First-principles data

HSE run on orthorhombic Au3 Pd4 (010) [Immm], t_film = 5.9 Å finished: density of states within about 0.2 eV of the Fermi level = 0.485 states/eV per atom